hydroxylated m-ZrO2(-111) with 4.5 bridging OH/nm², reaction O-H* + Ru(C6H6)(chd) → O-Ru(C6H6)(chd·H)* (Ru(C6H6)(chd) = (benzene)(1,3-cyclohexadiene)ruthenium), 1.33 nm² supercell, gas pressure 10 Pa; transition-state theory on ωB97M-V//r²SCAN+rVV10 (remark: r2SCAN+rVV10 missed its lab check on sticking probabilities; a lower path may exist; the saddle may be that of another motion; with estimated vibrations); Arrhenius activation energy of the reaction from the adsorbed state (250 °C): 1.22 eV; log10 of the rate constant of the reaction from the adsorbed state in s⁻¹ (250 °C): 0.3; log10 of the reverse rate constant in s⁻¹ (250 °C): 10.9; log10 of the forward rate per site in s⁻¹, ignoring the reverse reaction (250 °C): -4.1
HfO2 (amorphous, bare surface), reaction Mo(CO)6 → Mo(CO)5* + CO, in-plane cell area 1.19 nm²; ωB97M-V//r²SCAN+rVV10 (remark: r2SCAN+rVV10 missed its lab check on barriers; one patch of a glass that a learned potential made); activation barrier (from the adsorbed state): 1.02 eV; transition-state energy (relative to the separated reactants): -0.19 eV
clean W(110) surface, reaction [C6H13F3NSi]* + Hf(NMe2)4 → NMe2* + [C6H13F3NSi]Hf(NMe2)3* (Hf(NMe2)4 = tetrakis(dimethylamido)hafnium) at a full inhibitor layer of (dimethylamino)dimethyl(3,3,3-trifluoropropyl)silane (bound by SiMe2(C2H4CF3)(NMe2) → SiC6H13NF3* + CH3*; 1.3 per nm²), in-plane cell area 1.48 nm²; rev-vdW-DF2//r²SCAN+rVV10 (remark: not checked against measurements; other bonds change too; the reference layer relaxed to a lower form); reaction energy (from the separated reactants to the adsorbed products): -0.28 eV
pristine (100) surface of TiN, MoCl5 adsorbed on a full inhibitor layer of imidazole (bound by imidazole → C3H3N2* + ½ H2; 3.9 per nm²), less one molecule per cell,, in-plane cell area 1.78 nm²; optB88-vdW//r²SCAN+rVV10 (remark: not checked against measurements; the inhibitors move aside, over an unknown barrier); molecular adsorption energy (negative if bound): -4.33 eV
amorphous SiO2 with 4.1 OH per nm², reaction [C4H9O3P]H* + Ru(EtCp)(dmpd) → [C4H9O3P]Ru(EtCp)* + Hdmpd (Ru(EtCp)(dmpd) = (2,4-dimethylpentadienyl)(ethylcyclopentadienyl)ruthenium) at a full inhibitor layer of butylphosphonic acid (bound by BuPO3H2 + OH* → PC4H10O3* + H2O; 3.4 per nm²), 1.45 nm² cell, gas at 10 Pa; transition-state theory on HSE06-D3(BJ)//r²SCAN+rVV10 (remark: not checked against measurements; a higher saddle may lie on the way; an unconfirmed saddle; one patch of a glass that a learned potential made; the separated products may be too high; the slab has a lower form; with estimated vibrations); log10 of the net rate per site in s⁻¹, ignoring competing reactions (150 °C): -12.4; log10 of the net rate per site in s⁻¹, ignoring competing reactions (250 °C): -10.2; log10 of the net rate per site in s⁻¹, ignoring competing reactions (350 °C): -8.7
(0001)-oriented β-Si3N4 surface functionalized with chlorine at 6.0 atoms/nm² and NH at 6.0 groups/nm², reaction N-H* + RuO4 → N-RuO3(OH)*, 1.50 nm² supercell, gas pressure 10 Pa; transition-state theory on optB88-vdW//r²SCAN+rVV10 (remark: r2SCAN+rVV10 missed its lab check on sticking probabilities; with estimated vibrations); log10 of the rate constant of the reaction from the adsorbed state in s⁻¹ (250 °C): -17.1
Si(100)-(2×1):Cl with one Cl per dimer atom, reaction Cl* + Hf(NEtMe)4 → NEtMe* + HfCl(NEtMe)3 (Hf(NEtMe)4 = tetrakis(ethylmethylamido)hafnium), in-plane cell area 1.18 nm²; optB88-vdW//r²SCAN+rVV10 (remark: not checked against measurements; the gaseous product is hardly bound there); reaction energy (from the separated reactants to the adsorbed products): 0.00 eV
clean Ru(0001) surface, tetrakis(dimethylamido)hafnium adsorbed on a full inhibitor layer of diethyl disulfide (bound by Et2S2 → 2 C2H5S*; 2.5 per nm²), in-plane cell area 1.57 nm²; rev-vdW-DF2//r²SCAN+rVV10 (remark: not checked against measurements); molecular adsorption energy (negative if bound): -0.59 eV
bare Ru(0001) versus β-Si3N4(0001) with 6.0 Cl and 6.0 NH per nm², initial uptake of RuO4 with no inhibitor, under 10 Pa of precursor; transition-state theory on optB88-vdW//r²SCAN+rVV10 (no better than guessing on published processes) (remark: r2SCAN+rVV10 missed its lab check on sticking probabilities; first steps on ideal surfaces, not a film's selectivity; the limits are for a further step that takes 1 s or no time; this approach missed its lab check on selectivity; uptake on Ru(0001) may be too high; uptake on chlorinated Si3N4 may be too low); lower limit of log10 of the uptake rate on Ru(0001) over that on chlorinated Si3N4 (350 °C): 15.5; upper limit of log10 of the uptake rate on Ru(0001) over that on chlorinated Si3N4 (350 °C): 17.2
clean Cu(111) surface, reaction Ru(tmm)(CO)3 → Ru(tmm)(CO)2* + CO* (Ru(tmm)(CO)3 = tricarbonyl(trimethylenemethane)ruthenium) at a full inhibitor layer of p-toluidine (bound by toluidine → C7H8N* + ½ H2; 4.0 per nm²), less one molecule per cell,, in-plane cell area 1.48 nm²; rev-vdW-DF2//r²SCAN+rVV10 (remark: not checked against measurements; the inhibitors move aside, over an unknown barrier); reaction energy (from the separated reactants to the adsorbed products): -0.39 eV
non-crystalline Al2O3 with 7.2 surface OH groups per square nanometer, reaction [C8H18O3P]H* + MoCl5 → [C8H18O3P]MoCl4* + HCl at a full inhibitor layer of octylphosphonic acid (bound by OctPO3H2 → OctPO3H2*; 4.5 per nm²), 1.11 nm² supercell, gas pressure 10 Pa; transition-state theory on r²SCAN+rVV10 (remark: not checked against measurements; from a constrained structure, not a true saddle; one patch of a glass that a learned potential made; the reference layer relaxed to a lower form; the slab has a lower form; with estimated vibrations); Arrhenius activation energy of the reaction from the adsorbed state (400 °C): 2.51 eV; log10 of the prefactor of the reaction from the adsorbed state in s⁻¹ (400 °C): 10.3; log10 of the rate constant of the reaction from the adsorbed state in s⁻¹ (400 °C): -8.5; log10 of the reaction probability per collision (400 °C): -22.6
disordered RuO2 layer on Ru(0001), with 3.8 OH per nm² (a model of ruthenium's native oxide), reaction AlMe2(OiPr) → C5H12AlO* + H* (by C-H scission; AlMe2(OiPr) = isopropoxodimethylaluminium), 1.57 nm² cell; rev-vdW-DF2//r²SCAN+rVV10 (remark: not checked against measurements; a structure isn't fully relaxed; its electronic state is in doubt; one patch of a glass that a learned potential made; other bonds change too; the reference surface relaxed to a lower form); reaction energy (from the separated reactants to the adsorbed products): -2.20 eV